HCOOH adsorbed on the clean Ni(111) surface, molecular adsorbate, areal density 1.20 nm⁻²; r2SCAN+rVV10; length of the shortest adsorbate-to-surface O-Ni bond: 2.01 Å; largest C-O bond length change, adsorbed minus free molecule: -0.041 Å; largest O-H bond length change, adsorbed minus free molecule: 0.038 Å; largest C-H bond length change, adsorbed minus free molecule: -0.004 Å